compound  space group  method  remark  Pugh's ductility index (B/G)  speed of sound (longitudinal) [km s⁻¹]  transverse acoustic velocity [km s⁻¹]  average speed of sound [km s⁻¹]  characteristic Debye temperature Θ [K]  minimum lattice thermal conductivity [W m-1 K-1]
SnCu$_{2}$AgSe$_{4}$  I$\bar{4}$2m  r2SCAN meta-GGA  metallic, and in good metals electrons carry most of the heat  3.63  3.81  1.71  1.93  200  0.49
CuPtSr$_{3}$  P2$_{1}$/m  r2SCAN meta-GGA  metallic, and in good metals electrons carry most of the heat  1.87  2.91  1.63  1.81  168  0.33
Ni$_{3}$Ag$_{3}$TeO$_{8}$  C2/m  r2SCAN+U  metallic, and in good metals electrons carry most of the heat  3.80  4.90  2.16  2.44  309  0.93
aluminogermanate sodalite Al$_{3}$Na$_{4}$Ge$_{3}$O$_{12}$Br  -  r2SCAN meta-GGA  -  2.27  5.54  2.92  3.26  383  0.98
Ta$_{4}$ZnTe$_{4}$Se$_{4}$  F$\bar{4}$3m  r2SCAN+rVV10  -  1.85  3.75  2.10  2.34  239  0.52
AlAg$_{2}$CaF$_{8}$  P2/m  r2SCAN meta-GGA  -  2.48  3.45  1.77  1.98  244  0.67
CuC$_{3}$H$_{6}$S$_{3}$I  P$\bar{1}$  r2SCAN+rVV10  -  2.21  2.93  1.56  1.74  212  0.56
ScAlB$_{2}$O$_{6}$  R$\bar{3}$  r2SCAN meta-GGA  -  1.78  9.96  5.64  6.27  900  2.7
InZnAuLa  F$\bar{4}$3m  r2SCAN meta-GGA  metallic, and in good metals electrons carry most of the heat  3.34  3.33  1.54  1.73  182  0.44
BiRh$_{4}$Mg$_{3}$  R$\bar{3}$m  r2SCAN meta-GGA  metallic, and in good metals electrons carry most of the heat  1.88  5.07  2.83  3.15  374  0.95
InYTeO$_{6}$  P$\bar{3}$1c  r2SCAN meta-GGA  -  2.08  6.38  3.45  3.85  486  1.3
Sc3MgN  Pm  r2SCAN meta-GGA  metallic, and in good metals electrons carry most of the heat  1.93  6.45  3.57  3.98  444  1.1
CrV$_{3}$P$_{6}$O$_{24}$  R3  r2SCAN+U  -  1.36  6.45  3.93  4.34  556  1.5
CaLa12In3  P4/mmm  r2SCAN meta-GGA  metallic, and in good metals electrons carry most of the heat  1.77  2.89  1.64  1.82  167  0.33
Rb2GeSi3O9  P63/m  r2SCAN meta-GGA  -  1.54  6.65  3.92  4.35  549  1.4
Ru$_{4}$TaZr$_{5}$  P4/mmm  r2SCAN meta-GGA  metallic, and in good metals electrons carry most of the heat  2.16  5.46  2.92  3.26  371  0.92